Computed values

At the HSE06+D3 level, boron monosulfide (#164) shows a computed lowest direct bandgap of 4.475 eV, a Hill shear modulus of 38.59 GPa, a VRH-averaged elastic modulus E of 93.23 GPa, a C11 of 317.6 GPa, a C12 of 35.66 GPa and a C13 of 4.68 GPa. At the HSE06 level, TiSnO3 (#87) shows a computed lowest direct bandgap of 2.237 eV. At the PBE0@PBE level, ordered In0.75Ga0.25Se (#156) (-1.6% uniaxial strain parallel to [11-20]) shows a computed lowest direct bandgap of 1.806 eV. According to HSE06@PBE, ZnMg2O3 (#139) (+1% isotropic strain within the (100) plane) has a computed lowest direct bandgap of 4.881 eV. According to PBEsol, IrZrLiSi (#216) has a computed lowest direct bandgap of 2.046 eV. At the PBEsol level, NbTlBa2O6 (#148) (-0.8% uniaxial strain parallel to [0001]) shows a computed lowest direct bandgap of 2.460 eV. According to DD-r²SCANH, C22H18O2 (#2) (at 2 GPa) has a computed lowest direct bandgap of 4.262 eV. Experiment gives C (diamond, Fd-3m) a smallest direct gap of 7.02 eV (single crystal, 295 K, reflectance). According to GW (G0W0 from PBE), lonsdaleite (carbon) (#194) has a computed lowest direct bandgap of 6.775 eV.